First-principles data

Formula & Space group & System & Functional & Remark & Result \\
\hline
GaAlTe₃ & Cc & - & LDA & - & electron effective mass m* 0.21 m_0 \\
L21 NbCo₂Al & - & substitutional Cd impurity at the Co site, doped with 12.5% cadmium & r2SCAN & - & density of states within about 0.4 eV of the Fermi energy 0.286 states/eV per atom; spin polarization near the Fermi level 22.51 %; net spin magnetisation per cell 7.512 Bohr magnetons; maximum local spin moment 1.340 Bohr magnetons \\
SrSb₂(110) surface & P2₁/m & 12.7 Å slab & r²SCAN+SOC & - & calculated E_g 0.0 eV \\
MoPt₅ & P-62m & neutral Pt-site vacancy (next to 2 Mo and 10 Pt), cell size N_atoms = 36 & r2SCAN & - & mean outward NN displacement Δr around the defect -0.070 Å; largest displacement magnitude among host-lattice atoms 0.126 Å \\
Ti₈Ir₂Ga & C2/m & - & PBEsol & - & enthalpy of formation -0.5 eV/atom \\
Pb4SSeTe2 & R-3m & P substituting for Se, 1 in 4 & PET-OMAD-S (machine-learned potential) & - & ΔE_sub 1.4 eV \\
TiTaAl(10-10) surface & P6₃/mmc & 7.9 Å slab & HSE06 & - & calculated E_g 0.0 eV \\
T′-La₂CuO₄ & - & substitutional Ti impurity at the La site, substituted fraction x = 1/10 & r2SCAN & - & density of states within about 0.4 eV of the Fermi energy 0.094 states/eV per atom \\
Al₃PAs₂(100) surface & I-4m2 & 6.0 Å slab & GW (G₀W₀@PBEsol) & - & calculated lowest direct bandgap 1.653 eV \\
MnBiSe₂Br & - & film with its surfaces parallel to the (001) planes, roughly 13 Å in thickness, outermost Bi sites occupied by As & HSE06 & - & maximum local spin moment 4.542 Bohr magnetons \\
TaNb₄VC₃ & P1 & neutral C-site vacancy (next to 4 Nb and 2 Ta), 36-atom supercell, elemental reference states & r²SCAN+D3(BJ)-ATM & - & formation energy 3.1 eV \\
ScPd₉Ag₂ & P4/mmm & substitutional Cd impurity at the Ag site, substituted fraction x = 1/8 & PBEsol & - & density of states within about 0.4 eV of the Fermi energy 0.843 states/eV per atom \\
IrB₃(11-20) surface & P-6m2 & 4.4 Å slab & SG4 & - & density of states within about 0.2 eV of the Fermi energy 0.451 states/eV per atom \\
Ba₃LaFe₂O₉ & P-3m1 & neutral Ba-site vacancy (12-fold site), 30-atom supercell, elemental reference states & WC & doubtful: it includes the strain energy of another functional's geometry & formation energy 8.6 eV \\
SnGe₄Si₉ & R3m & neutral Ge-site vacancy (next to 1 Ge and 3 Si), 42-atom supercell, elemental reference states & SevenNet-0 (machine-learned potential) & - & formation energy 1.1 eV \\
ScMnGe(001) surface & I4/mmm & 6.7 Å slab & PBEsol & - & avg. NN distance r_NN 2.567 Å; slab thickness between the outermost nuclei 4.138 Å; shortest interatomic contact 2.496 Å \\
MgIrLiZn & F222 & - & r²SCAN+rVV10 & - & calculated E_g 0.0 eV \\
Ge₆Si₅C₃ & Cm & neutral C-site vacancy (next to 1 Ge and 3 Si), cell size N_atoms = 28 & LDA & - & density of states within about 0.4 eV of the Fermi energy 0.152 states/eV per atom \\
Ag4Al3 & - & (100) film, about 11 Å thick ({211} on the underlying cubic axes), with Hg for the outermost Ag & HSE06 & - & calculated E_g 0.0 eV \\
PdTeO₃ & P2₁/m & - & rVV10 & - & hole eff. mass (directional harmonic avg.) 1.821 m_0; Hill-averaged shear modulus G_H 19.93 GPa; Young's modulus (Voigt–Reuss–Hill average) 51.87 GPa; Poisson's ratio (Hill) 0.301 \\
Zr₂Ni₂Ag & P4/mbm & - & r2SCAN & - & enthalpy of formation -0.4 eV/atom \\
TiTaNiAu(110) surface & P4mm & 4.5 Å slab & r2SCAN & - & avg. NN distance r_NN 2.503 Å; slab thickness between the outermost nuclei 2.417 Å; shortest interatomic contact 2.348 Å \\
LaRhCoAs₂ & P4/nmm & - & r2SCAN & - & enthalpy of formation -0.9 eV/atom \\
ScMnFe₄ & F-43m & substitutional Mo impurity at the Fe site, doped with 25% molybdenum & PBEsol+DMFT & - & largest long-lived d-shell local moment in the paramagnetic state 3.586 Bohr magnetons; largest instantaneous d-shell magnetic moment 3.746 Bohr magnetons \\
Sn₃Ge₃Si & P1 & neutral Ge-on-Sn antisite (site 1 of 6), 42-atom supercell, elemental reference states & N12 & doubtful: it includes the strain energy of another functional's geometry & formation energy -0.1 eV \\
CaSn₂Br₆ & C2/m & substitutional Ga impurity at the Sn site, substituted fraction x = 1/6 & rVV10 & - & ΔE_sub 0.8 eV \\
V₂PdAgS₄(11-20) surface & P-3m1 & 7.8 Å slab & r2SCAN & doubtful & electron work function 4.8 eV \\
Zr₂CoNiSb₂(110) surface & I-42d & 4.3 Å slab & HSE06 & - & density of states within about 0.2 eV of the Fermi energy 1.171 states/eV per atom \\
NiZnAs(001) surface & P4/nmm & 11.0 Å slab & HSE06 & - & calculated E_g 0.0 eV \\
Y4In2O & P21/m & - & r2SCAN & - & density of states within about 0.4 eV of the Fermi energy 0.530 states/eV per atom \\
PrSF & P4/nmm & substitutional O impurity at the F site, doped with 12.5% oxygen & r²SCAN+SOC & - & net spin magnetisation per cell 14.93 Bohr magnetons; maximum local spin moment 1.792 Bohr magnetons; maximum magnitude of the site-projected orbital moment 0.415 Bohr magnetons \\
SrZn₃Ga₉ & C2/m & substitutional Si impurity at the Ga site (site 1 of 5), doped with 11.1% silicon & PBEsol & - & density of states within about 0.4 eV of the Fermi energy 0.349 states/eV per atom \\